Relaxed structures from a DFT study of Mo on Ga's site in GaAl3P4 (P-43m)

They can include metastable forms and reference structures, such as a clean host or a free molecule. Learned potentials proposed many of the starting structures, and made any amorphous part.

A periodic cell (Al36Ga11MoP48, charge +2, atomic moments summing to 0.9 μB), relaxed in r2SCAN:
96
Lattice="5.4726 10.9453 5.4726 5.4726 5.4726 -10.9453 -5.4726 10.9453 -5.4726" pbc="T T T"
Al 0.048 13.655 -13.64
P 1.372 15.058 -12.296
Al 2.705 8.244 -10.895
Ga 0.004 10.958 -10.935
Al -2.722 13.693 -10.949
Al 2.748 13.682 -10.931
Ga 0.002 16.421 -10.923
Al 2.733 19.153 -10.935
P 4.109 9.592 -9.576
P 1.372 12.32 -9.57
P -1.369 15.051 -9.573
P 4.101 15.06 -9.57
P 1.371 17.79 -9.571
P 4.102 20.525 -9.576
Al 2.709 5.524 -8.178
Al -0.005 8.221 -8.193
Al 5.432 8.245 -8.169
Al -2.705 10.996 -8.237
Al 2.736 10.956 -8.198
Al 0.011 13.693 -8.21
Al 5.465 13.683 -8.218
Al 2.73 16.42 -8.203
Al 0.002 19.155 -8.209
Al 5.461 19.153 -8.208
Al 2.733 21.885 -8.213
P 4.104 6.843 -6.827
P 1.373 9.58 -6.841
P 6.849 9.577 -6.839
P -1.356 12.316 -6.841
P 4.106 12.325 -6.844
P 1.372 15.05 -6.835
P 6.825 15.065 -6.84
P 4.095 17.797 -6.841
P 9.618 17.792 -6.798
P 1.366 20.526 -6.843
P 6.84 20.516 -6.844
P 4.099 23.259 -6.848
Ga 0.013 5.482 -5.469
Al 2.735 8.221 -5.461
Mo -5.464 10.93 -5.463
Ga 5.462 10.947 -5.477
Ga 0.021 10.95 -5.47
Al -2.695 13.719 -5.514
Al 2.737 13.683 -5.47
Al 8.171 13.657 -5.519
Ga -0.004 16.42 -5.483
Ga 5.45 16.428 -5.471
Al 2.721 19.154 -5.477
Al -2.694 8.182 -5.423
P 1.374 6.847 -4.101
P -1.35 9.586 -4.101
P 4.111 9.578 -4.102
P -4.134 12.34 -4.136
P 1.375 12.318 -4.102
P 6.847 12.316 -4.108
P 9.595 15.04 -4.118
P -1.365 15.051 -4.096
P 4.103 15.054 -4.106
P 1.365 17.789 -4.097
P 6.827 17.791 -4.099
P 4.088 20.519 -4.099
Al 0.05 2.77 -2.768
Al 5.467 13.681 -2.751
Al -0.047 19.131 -2.774
Al -2.722 5.473 -2.721
Al 2.747 5.483 -2.739
Al 0.014 8.21 -2.724
Al -2.71 10.909 -2.71
Al 2.742 10.947 -2.743
Al 0.01 13.68 -2.74
Al 2.732 16.412 -2.738
P 1.37 4.119 -1.365
P -1.367 6.852 -1.367
P 4.102 6.851 -1.368
P 1.376 9.588 -1.371
P -1.377 12.329 -1.377
P 4.103 12.322 -1.377
P 6.846 15.045 -1.385
P 1.368 15.053 -1.37
P -1.371 17.78 -1.372
P 4.098 17.785 -1.372
P 1.355 20.511 -1.347
Ga 0.004 5.493 0.003
Al 2.728 8.21 -0.009
Ga -0.004 10.934 -0.003
Ga 5.474 10.954 -0.022
Al 2.736 13.68 -0.012
Ga -0.002 16.406 -0.001
P 1.372 6.851 1.371
P 4.104 9.592 1.351
P 1.377 12.325 1.377
P 6.845 12.318 1.355
P 4.1 15.042 1.369
P 1.372 17.775 1.372
Al 2.725 5.469 2.726
Al 2.71 10.907 2.71

A periodic cell (Al18Ga5MoP24, charge +2, net moment 1 μB), relaxed in HSE06 with forces of up to 0.18 eV/Å left:
48
Lattice="-5.4726 -5.4726 5.4726 -5.4726 5.4726 5.4726 -5.4726 0 -10.9453" pbc="T T T"
P -6.831 1.364 -6.834
Al -8.159 -2.71 -5.531
Ga -5.454 -0.001 -5.455
Al -8.174 2.719 -5.429
P -9.605 -4.089 -4.151
P -6.838 -1.378 -4.115
P -9.563 1.356 -4.113
Al -2.752 -0.044 -2.761
Al -10.981 -2.709 -2.71
Al -8.193 -0.009 -2.743
Al -10.876 2.718 -2.72
Al -5.466 2.728 -2.736
P -6.848 -4.095 -1.403
P -9.557 -1.382 -1.387
P -4.117 -1.365 -1.374
P -12.29 1.365 -1.386
P -6.842 1.37 -1.382
P -9.566 4.115 -1.364
Al -8.201 -2.748 -0.012
Ga -10.91 -0.006 -0.013
Ga -5.494 -0.002 -0.01
Al -8.201 2.73 -0.009
P -6.836 4.12 1.342
P -9.554 -4.095 1.378
P -12.288 -1.364 1.357
P -6.843 -1.383 1.364
P -9.563 1.368 1.359
P -4.114 1.368 1.366
Al -5.423 -2.712 2.688
Al -13.655 -0.043 2.739
Al -8.208 -0.008 2.718
Al -2.74 0.047 2.741
Al -10.937 2.73 2.713
Al -5.529 2.719 2.697
P -6.799 -4.092 4.131
P -9.563 -1.377 4.088
P -4.084 -1.366 4.08
P -6.838 1.355 4.092
P -4.156 4.096 4.145
Ga -10.946 -0.003 5.428
Al -8.23 2.713 5.408
Mo -5.469 -5.456 5.469
Al -8.243 -2.709 5.508
Ga -5.464 0.007 5.461
P -6.848 -1.36 6.844
P -9.575 1.359 6.816
P -6.786 4.09 6.786
Al -8.19 0.046 8.184

A periodic cell (Al18Ga5MoP24, charge +1, net moment 2 μB), relaxed in HSE06 with forces of up to 0.10 eV/Å left:
48
Lattice="-5.4726 -5.4726 5.4726 -5.4726 5.4726 5.4726 -5.4726 0 -10.9453" pbc="T T T"
P -6.841 1.372 -6.836
Al -8.187 -2.717 -5.503
Ga -5.465 0.001 -5.466
Al -8.196 2.729 -5.446
P -9.575 -4.095 -4.105
P -6.842 -1.371 -4.108
P -9.572 1.363 -4.106
Al -2.75 -0.023 -2.753
Al -10.971 -2.717 -2.723
Al -8.206 -0.006 -2.739
Al -10.909 2.728 -2.727
Al -5.468 2.731 -2.736
P -6.849 -4.1 -1.379
P -9.572 -1.375 -1.376
P -4.112 -1.37 -1.375
P -12.302 1.373 -1.374
P -6.844 1.369 -1.379
P -9.569 4.107 -1.364
Al -8.207 -2.739 -0.003
Ga -10.93 0 0
Ga -5.484 0.001 -0.009
Al -8.207 2.729 -0.003
P -9.566 -4.1 1.37
P -12.301 -1.369 1.368
P -6.841 -1.374 1.368
P -9.57 1.369 1.372
P -4.114 1.374 1.369
P -6.844 4.109 1.356
Al -5.445 -2.717 2.716
Al -13.664 -0.024 2.744
Al -8.208 -0.005 2.732
Al -2.748 0.031 2.745
Al -10.947 2.731 2.728
Al -5.506 2.73 2.72
P -6.841 -4.097 4.099
P -9.572 -1.372 4.1
P -4.096 -1.36 4.096
P -6.843 1.363 4.099
P -4.109 4.107 4.106
Al -8.221 2.727 5.44
Mo -5.476 -5.461 5.475
Al -8.227 -2.717 5.496
Ga -10.947 0.001 5.457
Ga -5.471 0.005 5.469
P -6.846 -1.357 6.843
P -9.575 1.37 6.832
P -6.841 4.101 6.839
Al -8.195 0.031 8.195

A periodic cell (Al18Ga5MoP24, net moment 3 μB), relaxed in HSE06:
48
Lattice="-5.4726 -5.4726 5.4726 -5.4726 5.4726 5.4726 -5.4726 0 -10.9453" pbc="T T T"
P -6.828 1.363 -6.852
Al -8.189 -2.731 -5.498
Ga -5.456 0.004 -5.483
Al -8.178 2.736 -5.482
P -9.544 -4.112 -4.138
P -6.838 -1.361 -4.123
P -9.571 1.388 -4.117
Al -10.942 -2.754 -2.768
Al -13.632 0.024 -2.767
Al -8.208 0.008 -2.753
Al -5.482 -2.73 -2.744
Al -2.749 -0.003 -2.735
Al -10.94 2.753 -2.748
P -6.848 -4.095 -1.373
P -14.956 -1.356 -1.422
P -9.572 -1.378 -1.396
P -4.118 -1.368 -1.371
P -12.283 1.373 -1.375
P -6.841 1.376 -1.381
P -9.563 4.106 -1.38
Al -8.205 -2.723 -0.003
Ga -10.922 -0.005 -0.008
Ga -5.49 -0.002 0
Al -8.208 2.735 -0.004
P -9.565 -4.095 1.365
P -12.297 -1.369 1.364
P -6.838 -1.377 1.389
P -1.472 -1.37 1.424
P -9.573 1.375 1.374
P -4.132 1.377 1.371
P -6.853 4.106 1.371
Al -10.932 -2.73 2.735
Al -13.664 -0.003 2.726
Al -8.206 0.006 2.744
Al -5.477 2.758 2.744
Al -5.469 -2.756 2.759
Al -2.784 0.025 2.763
P -6.866 -4.114 4.129
P -9.575 -1.363 4.114
P -4.117 -1.364 4.114
P -6.845 1.388 4.11
Al -8.222 -2.733 5.49
Ga -10.958 0.001 5.473
Ga -5.472 0.007 5.469
Al -8.241 2.732 5.474
Mo -5.477 5.397 5.479
P -6.826 -1.363 6.826
P -9.587 1.358 6.846

A periodic cell (Al18Ga5MoP24, charge -1), relaxed in HSE06:
48
Lattice="-5.4726 -5.4726 5.4726 -5.4726 5.4726 5.4726 -5.4726 0 -10.9453" pbc="T T T"
P -6.847 1.362 -6.862
Al -8.223 -2.745 -5.471
Ga -5.475 -0.006 -5.504
Al -8.224 2.726 -5.503
P -9.586 -4.119 -4.122
P -6.843 -1.367 -4.121
P -9.592 1.365 -4.115
P -4.113 1.359 -4.122
Al -10.939 -2.748 -2.759
Al -8.23 -0.01 -2.757
Al -5.49 -2.743 -2.743
Al -2.742 0.009 -2.737
Al -10.977 2.728 -2.747
Al -5.478 2.731 -2.747
P -6.857 -4.113 -1.37
P -9.595 -1.369 -1.369
P -4.107 -1.39 -1.388
P -12.326 1.356 -1.369
P -6.856 1.359 -1.392
P -9.575 4.085 -1.385
Al -8.22 -2.738 -0.008
Ga -10.964 -0.006 0.007
Ga -5.47 -0.005 -0.025
Al -8.216 2.728 -0.008
P -6.842 -1.367 1.349
P -12.33 -1.389 1.369
P -9.581 1.362 1.373
P -4.111 1.357 1.356
P -6.863 4.089 1.371
Al -5.499 -2.747 2.738
Al -13.697 0.006 2.72
Al -8.208 -0.009 2.736
Al -2.745 -0.024 2.725
Al -5.464 2.728 2.732
P -6.851 -4.116 4.104
P -9.594 -1.365 4.101
P -4.114 -1.378 4.096
P -6.85 1.365 4.099
P -4.112 4.097 4.095
Al -8.215 -2.746 5.452
Ga -10.965 -0.007 5.482
Ga -5.483 -0.016 5.463
Al -8.217 2.726 5.488
Mo -5.484 5.46 5.464
P -6.852 -1.377 6.831
P -9.593 1.358 6.843
P -6.854 4.095 6.834
Al -8.22 -0.021 8.203

A periodic cell (Al18Ga5MoP24, charge +3), relaxed in HSE06:
48
Lattice="-5.4726 -5.4726 5.4726 -5.4726 5.4726 5.4726 -5.4726 0 -10.9453" pbc="T T T"
Al -8.249 0.076 -8.167
P -6.839 1.375 -6.825
Mo -10.947 -5.449 -5.469
Al -8.151 -2.691 -5.53
Ga -5.471 -0.005 -5.445
Al -8.17 2.709 -5.399
P -9.608 -4.124 -4.134
P -6.839 -1.381 -4.092
P -9.571 1.354 -4.106
P -12.263 4.149 -4.146
Al -2.788 -0.058 -2.782
Al -10.999 -2.69 -2.689
Al -8.194 -0.01 -2.73
Al -10.858 2.705 -2.696
Al -5.48 2.721 -2.731
P -6.838 -4.094 -1.385
P -9.55 -1.385 -1.379
P -4.124 -1.36 -1.364
P -12.298 1.373 -1.377
P -6.848 1.367 -1.371
P -9.574 4.123 -1.355
Al -8.208 -2.76 -0.003
Ga -10.905 -0.006 -0.01
Ga -5.508 -0.006 0
Al -8.205 2.723 -0.004
P -6.84 4.125 1.348
P -9.577 -4.095 1.378
P -12.29 -1.357 1.357
P -6.862 -1.386 1.371
P -9.564 1.367 1.362
P -4.121 1.374 1.371
Al -5.417 -2.691 2.682
Al -8.22 -0.011 2.721
Al -10.936 2.72 2.721
Al -5.557 2.706 2.688
Al -13.628 -0.057 2.774
P -6.807 -4.129 4.133
P -9.574 -1.382 4.084
P -4.097 -1.368 4.097
P -6.843 1.353 4.098
P -4.162 4.157 4.146
Ga -10.942 -0.006 5.435
Al -8.244 2.705 5.393
Al -8.264 -2.69 5.525
Ga -5.469 0.013 5.467
P -6.844 -1.362 6.841
P -9.578 1.372 6.824
Al -8.164 0.076 8.159

A periodic cell (Al18Ga5MoP24, charge -3), relaxed in HSE06:
48
Lattice="-5.4726 -5.4726 5.4726 -5.4726 5.4726 5.4726 -5.4726 0 -10.9453" pbc="T T T"
P -6.841 1.35 -6.871
Al -8.25 -2.779 -5.473
Ga -5.465 -0.004 -5.494
Al -8.213 2.724 -5.524
P -9.602 -4.162 -4.171
P -6.852 -1.366 -4.139
P -9.576 1.374 -4.113
Al -10.936 -2.793 -2.812
Al -8.222 -0.01 -2.754
Al -10.987 2.729 -2.766
Al -5.496 -2.716 -2.747
Al -13.675 0.012 -2.735
Al -2.737 0.022 -2.714
P -6.859 -4.098 -1.374
P -9.605 -1.384 -1.394
P -4.108 -1.388 -1.379
P -15.001 -1.346 -1.397
P -12.306 1.359 -1.36
P -6.851 1.38 -1.396
P -9.58 4.093 -1.406
Al -8.213 -2.696 -0.012
Ga -10.942 -0.015 0.004
Ga -5.485 -0.017 -0.024
Al -8.221 2.751 -0.016
P -9.571 -4.096 1.349
P -4.137 1.371 1.348
P -12.326 -1.383 1.358
P -6.817 -1.387 1.37
P -1.451 -1.37 1.399
P -9.573 1.373 1.378
P -6.867 4.088 1.381
Al -10.941 -2.714 2.717
Al -13.695 0.027 2.696
Al -8.207 -0.028 2.736
Al -2.768 0.014 2.716
Al -5.493 -2.787 2.801
Al -5.452 2.749 2.763
P -6.836 -4.16 4.149
P -9.588 -1.372 4.116
P -4.117 -1.365 4.108
P -6.876 1.379 4.096
Al -8.184 -2.77 5.449
Ga -10.975 -0.018 5.473
Ga -5.49 0.004 5.458
Al -8.233 2.725 5.508
Mo -5.503 5.361 5.478
P -6.846 -1.364 6.823
P -9.607 1.344 6.855

A periodic cell (Al18Ga5MoP24, charge -3, net moment 4 μB), relaxed in HSE06:
48
Lattice="-5.4726 -5.4726 5.4726 -5.4726 5.4726 5.4726 -5.4726 0 -10.9453" pbc="T T T"
P -6.844 1.346 -6.868
Al -8.22 -2.747 -5.459
Ga -5.469 0.016 -5.508
Al -8.217 2.724 -5.508
P -9.532 -4.051 -4.061
P -6.828 -1.355 -4.118
P -9.592 1.368 -4.123
P -4.123 1.365 -4.121
Al -10.934 -2.748 -2.752
Al -8.23 0.012 -2.762
Al -5.488 2.721 -2.75
Al -2.724 0.017 -2.732
Al -10.973 2.719 -2.741
P -6.845 -4.105 -1.359
P -9.585 -1.358 -1.362
P -4.097 -1.387 -1.39
P -12.324 1.343 -1.351
P -6.862 1.368 -1.389
P -9.574 4.086 -1.389
Al -8.222 -2.746 -0.008
Ga -10.964 -0.002 0.015
Ga -5.473 -0.01 -0.037
Al -8.223 2.717 -0.01
P -6.848 -1.353 1.343
P -4.116 1.345 1.333
P -12.339 -1.385 1.373
P -9.582 1.364 1.373
P -6.859 4.083 1.371
Al -5.5 -2.736 2.727
Al -13.705 0.035 2.717
Al -8.205 -0.003 2.746
Al -2.749 -0.04 2.707
Al -10.961 2.721 2.728
Al -5.459 2.734 2.733
P -6.906 -4.043 4.027
P -4.054 4.031 4.04
P -9.607 -1.358 4.099
P -4.116 -1.379 4.096
P -6.845 1.364 4.102
Al -8.212 -2.74 5.438
Ga -10.967 0 5.488
Ga -5.485 -0.044 5.46
Al -8.216 2.731 5.489
Mo -5.503 5.443 5.468
P -6.852 -1.378 6.829
P -9.592 1.342 6.846
P -6.917 4.018 6.907
Al -8.221 -0.042 8.218

A periodic cell (Al18Ga5MoP24, charge -2, net moment 1 μB), relaxed in HSE06:
48
Lattice="-5.4726 -5.4726 5.4726 -5.4726 5.4726 5.4726 -5.4726 0 -10.9453" pbc="T T T"
P -6.844 1.353 -6.868
Al -8.243 -2.769 -5.473
Ga -5.471 -0.003 -5.505
Al -8.216 2.73 -5.522
P -9.596 -4.14 -4.147
P -6.852 -1.365 -4.136
P -9.582 1.374 -4.117
Al -10.937 -2.775 -2.791
Al -8.226 -0.005 -2.758
Al -10.987 2.731 -2.756
Al -5.498 -2.726 -2.744
Al -2.737 0.026 -2.723
P -6.858 -4.105 -1.37
P -9.599 -1.375 -1.386
P -4.106 -1.389 -1.384
P -12.314 1.353 -1.363
P -6.852 1.374 -1.394
P -9.575 4.089 -1.398
Al -8.216 -2.716 -0.009
Ga -10.954 -0.012 0.004
Ga -5.479 -0.01 -0.024
Al -8.221 2.738 -0.011
P -9.578 -4.104 1.347
P -4.126 1.358 1.349
P -12.328 -1.387 1.367
P -6.83 -1.375 1.366
P -1.425 -1.376 1.389
P -9.584 1.372 1.377
P -6.869 4.089 1.377
Al -10.94 -2.728 2.723
Al -13.7 0.025 2.705
Al -8.209 -0.008 2.738
Al -2.757 -0.012 2.719
Al -5.453 2.739 2.743
Al -5.495 -2.777 2.774
P -6.839 -4.141 4.128
P -9.586 -1.366 4.114
P -4.119 -1.369 4.104
P -6.86 1.376 4.098
Al -8.195 -2.768 5.451
Ga -10.968 -0.008 5.483
Ga -5.486 -0.01 5.463
Al -8.226 2.726 5.505
Mo -5.491 5.4 5.473
P -6.847 -1.371 6.826
P -9.598 1.348 6.85
Al -8.21 -0.013 8.209
P -9.55 -1.361 9.548

A periodic cell (Al18Ga5MoP24, charge -2, net moment 5 μB), relaxed in HSE06:
48
Lattice="-5.4726 -5.4726 5.4726 -5.4726 5.4726 5.4726 -5.4726 0 -10.9453" pbc="T T T"
P -6.84 1.345 -6.864
Al -8.232 -2.747 -5.466
Ga -5.469 -0.001 -5.507
Al -8.223 2.723 -5.514
P -9.532 -4.047 -4.055
P -6.831 -1.361 -4.125
P -9.588 1.367 -4.116
P -4.116 1.362 -4.126
Al -10.943 -2.747 -2.758
Al -8.23 -0.01 -2.761
Al -5.48 2.736 -2.752
Al -5.487 -2.737 -2.739
Al -2.729 0.019 -2.734
Al -10.985 2.719 -2.746
P -6.851 -4.111 -1.363
P -9.596 -1.358 -1.361
P -4.098 -1.385 -1.387
P -12.328 1.344 -1.35
P -6.857 1.363 -1.393
P -9.579 4.082 -1.39
Al -8.219 -2.729 -0.008
Ga -10.967 -0.009 0.015
Ga -5.47 -0.007 -0.034
Al -8.22 2.73 -0.008
P -6.84 -1.355 1.342
P -4.11 1.346 1.334
P -12.339 -1.384 1.369
P -9.582 1.362 1.376
P -6.859 4.082 1.371
Al -5.494 -2.745 2.737
Al -13.709 0.019 2.716
Al -8.209 -0.01 2.742
Al -2.739 -0.03 2.708
Al -5.453 2.72 2.73
P -6.903 -4.046 4.034
P -4.058 4.029 4.036
P -9.606 -1.363 4.105
P -4.115 -1.371 4.096
P -6.851 1.367 4.099
Al -8.204 -2.748 5.447
Ga -10.969 -0.003 5.487
Ga -5.483 -0.024 5.463
Al -8.217 2.721 5.497
Mo -5.488 5.454 5.468
P -6.849 -1.37 6.83
P -9.599 1.343 6.847
P -6.911 4.025 6.895
Al -8.226 -0.031 8.219

A periodic cell (Al18Ga5MoP24, charge -1, net moment 2 μB), relaxed in HSE06:
48
Lattice="-5.4726 -5.4726 5.4726 -5.4726 5.4726 5.4726 -5.4726 0 -10.9453" pbc="T T T"
P -6.822 1.36 -6.863
P -9.576 -1.359 -6.838
Al -8.198 -2.739 -5.483
Ga -5.453 0.008 -5.492
Al -8.188 2.736 -5.507
Mo -10.952 5.428 -5.46
P -9.548 -4.106 -4.136
P -6.835 -1.351 -4.126
P -9.568 1.385 -4.116
Al -10.93 -2.754 -2.777
Al -8.212 0.008 -2.752
Al -5.487 -2.724 -2.743
Al -13.663 0.003 -2.738
Al -2.737 0.012 -2.717
Al -10.96 2.743 -2.749
P -6.853 -4.096 -1.371
P -14.995 -1.36 -1.395
P -9.58 -1.368 -1.385
P -4.11 -1.378 -1.373
P -12.292 1.362 -1.366
P -6.841 1.382 -1.385
P -9.563 4.103 -1.389
Al -8.204 -2.713 -0.003
Ga -10.932 -0.002 0.003
Ga -5.478 0.002 -0.01
Al -8.209 2.742 -0.005
P -9.56 -4.095 1.361
P -12.304 -1.379 1.365
P -6.827 -1.367 1.378
P -1.436 -1.38 1.401
P -9.572 1.381 1.378
P -4.123 1.37 1.365
P -6.857 4.102 1.38
Al -10.927 -2.725 2.733
Al -13.677 0.011 2.711
Al -8.201 0.006 2.743
Al -2.753 0.005 2.732
Al -5.458 2.751 2.749
Al -5.478 -2.757 2.767
P -6.855 -4.112 4.125
P -9.578 -1.355 4.116
P -6.85 1.385 4.11
Al -8.212 -2.744 5.471
Ga -10.963 0.002 5.482
Ga -5.473 -0.002 5.468
Al -8.234 2.73 5.499
P -6.839 -1.36 6.831
P -9.594 1.352 6.854

A periodic cell (Al18Ga5MoP24, charge -1, net moment 4 μB), relaxed in HSE06:
48
Lattice="-5.4726 -5.4726 5.4726 -5.4726 5.4726 5.4726 -5.4726 0 -10.9453" pbc="T T T"
P -6.86 1.369 -6.851
Al -8.212 -2.766 -5.464
Ga -5.486 0.006 -5.499
Al -8.208 2.77 -5.494
P -6.843 -1.364 -4.118
P -9.584 1.4 -4.119
P -9.5 -4.114 -4.032
Al -13.635 -0.01 -2.766
Al -8.222 0.012 -2.763
Al -2.767 0.004 -2.779
Al -10.929 -2.763 -2.744
Al -5.48 -2.733 -2.738
Al -10.963 2.761 -2.74
P -9.574 -1.36 -1.376
P -4.109 -1.365 -1.385
P -12.297 1.361 -1.368
P -6.848 1.37 -1.387
P -9.569 4.099 -1.367
P -6.817 -4.099 -1.34
Al -8.206 -2.724 -0.003
Ga -10.938 0.001 0.006
Ga -5.476 0.004 -0.013
Al -8.208 2.733 -0.003
P -9.598 -4.098 1.334
P -12.306 -1.365 1.38
P -6.837 -1.358 1.369
P -1.441 -1.363 1.438
P -9.567 1.369 1.381
P -4.116 1.366 1.363
P -6.846 4.1 1.36
Al -5.482 -2.763 2.736
Al -10.936 -2.734 2.731
Al -5.453 2.766 2.736
Al -13.648 0.003 2.772
Al -8.191 0.012 2.755
Al -2.78 -0.01 2.76
P -6.911 -4.113 4.021
P -9.57 -1.366 4.108
P -4.124 -1.394 4.122
P -6.832 1.4 4.114
Mo -5.478 -5.467 5.476
Al -8.2 -2.766 5.454
Ga -10.928 0.003 5.49
Ga -5.471 -0.006 5.469
Al -8.211 2.766 5.488
P -6.817 -1.393 6.816
P -9.557 1.364 6.843
P -9.51 -1.35 9.509

A periodic cell (Al18Ga5MoP24, net moment 1 μB), relaxed in HSE06:
48
Lattice="-5.4726 -5.4726 5.4726 -5.4726 5.4726 5.4726 -5.4726 0 -10.9453" pbc="T T T"
P -6.829 1.366 -6.846
Al -8.194 -2.721 -5.481
Ga -5.455 0.004 -5.479
Al -8.2 2.726 -5.476
P -9.574 -4.09 -4.115
P -6.832 -1.357 -4.112
P -9.571 1.365 -4.105
Al -10.946 -2.725 -2.735
Al -5.477 -2.734 -2.743
Al -8.209 -0.002 -2.74
Al -2.734 -0.003 -2.734
Al -10.938 2.729 -2.734
P -6.852 -4.099 -1.379
P -9.578 -1.364 -1.365
P -4.101 -1.378 -1.376
P -12.31 1.368 -1.368
P -6.842 1.373 -1.38
P -9.567 4.101 -1.377
Al -8.206 -2.732 -0.003
Ga -10.943 0.003 0.007
Ga -5.469 0.003 -0.016
Al -8.206 2.737 -0.003
P -9.564 -4.099 1.37
P -12.311 -1.377 1.369
P -6.836 -1.362 1.358
P -9.571 1.374 1.373
P -4.106 1.368 1.364
P -6.848 4.103 1.37
Al -10.938 -2.734 2.736
Al -5.47 -2.726 2.727
Al -13.681 -0.005 2.726
Al -8.206 -0.002 2.733
Al -2.734 0.009 2.734
Al -5.478 2.73 2.729
P -6.842 -4.09 4.109
P -9.582 -1.357 4.105
P -4.097 -1.363 4.095
P -6.845 1.365 4.1
P -4.105 4.093 4.105
Mo -5.473 -5.469 5.472
Al -8.222 -2.722 5.475
Ga -10.959 0.004 5.47
Ga -5.471 0.001 5.469
Al -8.215 2.725 5.471
P -6.847 -1.361 6.842
P -9.586 1.364 6.841
P -6.841 4.092 6.838
Al -8.208 0.01 8.206

A periodic cell (Al18Ga5MoP24, charge +2, net moment 1 μB), relaxed in DD-RSH-CAM:
48
Lattice="-5.4726 -5.4726 5.4726 -5.4726 5.4726 5.4726 -5.4726 0 -10.9453" pbc="T T T"
Al -8.219 0.048 -8.196
P -6.831 1.37 -6.84
Al -8.155 -2.706 -5.527
Ga -5.456 -0.003 -5.458
Al -8.173 2.715 -5.429
P -9.597 -4.086 -4.145
P -6.837 -1.377 -4.105
P -9.559 1.357 -4.107
Al -2.757 -0.042 -2.766
Al -10.975 -2.706 -2.707
Al -8.19 -0.008 -2.738
Al -10.878 2.714 -2.718
Al -5.47 2.728 -2.736
P -6.845 -4.091 -1.402
P -9.549 -1.383 -1.384
P -4.111 -1.37 -1.38
P -12.3 1.368 -1.39
P -6.842 1.371 -1.38
P -9.563 4.113 -1.372
Al -8.201 -2.751 -0.01
Ga -10.912 -0.004 -0.014
Ga -5.488 -0.004 -0.009
Al -8.201 2.732 -0.012
P -6.841 4.114 1.348
P -9.559 -4.091 1.379
P -12.291 -1.368 1.356
P -6.851 -1.382 1.362
P -9.559 1.372 1.358
P -4.107 1.372 1.369
Al -5.428 -2.708 2.684
Al -13.647 -0.043 2.742
Al -8.212 -0.009 2.715
Al -10.935 2.728 2.711
Al -5.527 2.718 2.696
P -6.805 -4.088 4.126
P -9.565 -1.379 4.082
P -4.084 -1.376 4.08
P -6.844 1.358 4.084
P -4.147 4.093 4.139
Ga -10.946 -0.004 5.433
Al -8.231 2.711 5.408
Mo -5.471 -5.459 5.47
Al -8.247 -2.706 5.505
Ga -5.464 0.011 5.459
P -6.846 -1.369 6.843
P -9.573 1.365 6.822
P -6.795 4.086 6.795
Al -8.185 0.046 8.175

A periodic cell (Al18Ga5MoP24, charge +1, net moment 2 μB), relaxed in DD-RSH-CAM:
48
Lattice="-5.4726 -5.4726 5.4726 -5.4726 5.4726 5.4726 -5.4726 0 -10.9453" pbc="T T T"
P -6.842 1.377 -6.842
Al -8.184 -2.713 -5.501
Ga -5.468 0 -5.468
Al -8.195 2.727 -5.446
P -9.568 -4.093 -4.1
P -6.842 -1.375 -4.099
P -9.568 1.366 -4.1
Al -2.754 -0.023 -2.757
Al -10.965 -2.713 -2.72
Al -8.202 -0.004 -2.737
Al -10.912 2.727 -2.726
Al -5.474 2.73 -2.734
P -6.844 -4.095 -1.381
P -9.562 -1.376 -1.376
P -4.108 -1.372 -1.377
P -12.311 1.376 -1.379
P -6.847 1.37 -1.375
P -9.568 4.105 -1.369
Al -8.207 -2.744 -0.003
Ga -10.932 -0.001 -0.004
Ga -5.48 0 -0.004
Al -8.207 2.732 -0.004
P -9.57 -4.095 1.373
P -12.306 -1.371 1.37
P -6.851 -1.375 1.368
P -1.375 -1.373 1.372
P -9.566 1.371 1.368
P -4.105 1.377 1.374
P -6.846 4.106 1.361
Al -5.45 -2.714 2.712
Al -13.66 -0.023 2.749
Al -8.211 -0.004 2.729
Al -10.941 2.73 2.726
Al -5.504 2.73 2.72
Al -2.752 0.029 2.753
P -6.847 -4.094 4.095
P -9.572 -1.375 4.091
P -4.099 -1.368 4.096
P -6.847 1.366 4.093
Al -8.221 2.725 5.439
Mo -5.475 -5.462 5.475
Al -8.23 -2.713 5.494
Ga -10.945 -0.002 5.458
Ga -5.471 0.008 5.469
P -6.845 -1.366 6.843
P -9.574 1.375 6.837
Al -8.192 0.03 8.188
P -9.574 -1.368 9.573

A periodic cell (Al18Ga5MoP24, net moment 3 μB), relaxed in DD-RSH-CAM:
48
Lattice="-5.4726 -5.4726 5.4726 -5.4726 5.4726 5.4726 -5.4726 0 -10.9453" pbc="T T T"
P -6.831 1.367 -6.854
Al -8.192 -2.732 -5.498
Ga -5.456 0.004 -5.482
Al -8.18 2.739 -5.483
Mo -10.95 5.388 -5.466
P -9.549 -4.115 -4.143
P -6.841 -1.364 -4.121
P -9.569 1.392 -4.114
Al -10.941 -2.756 -2.77
Al -13.63 0.026 -2.77
Al -8.208 0.008 -2.754
Al -5.482 -2.73 -2.744
Al -2.745 -0.001 -2.732
Al -10.942 2.757 -2.75
P -6.852 -4.093 -1.378
P -14.952 -1.353 -1.425
P -9.57 -1.382 -1.399
P -4.114 -1.37 -1.374
P -12.285 1.378 -1.378
P -6.843 1.377 -1.384
P -9.56 4.103 -1.383
Al -8.205 -2.724 -0.003
Ga -10.923 -0.005 -0.009
Ga -5.489 -0.002 0.002
Al -8.208 2.734 -0.004
P -9.561 -4.094 1.369
P -12.3 -1.371 1.367
P -6.84 -1.381 1.392
P -1.476 -1.367 1.428
P -9.571 1.376 1.376
P -4.129 1.382 1.375
P -6.856 4.103 1.373
Al -10.933 -2.73 2.735
Al -13.668 -0.001 2.723
Al -8.205 0.007 2.745
Al -5.475 2.761 2.746
Al -5.47 -2.758 2.761
Al -2.786 0.026 2.765
P -6.86 -4.118 4.133
P -9.572 -1.367 4.113
P -4.116 -1.367 4.113
P -6.847 1.392 4.107
Al -8.219 -2.735 5.49
Ga -10.958 0.001 5.473
Ga -5.472 0.007 5.47
Al -8.239 2.735 5.476
P -6.827 -1.367 6.828
P -9.585 1.362 6.847
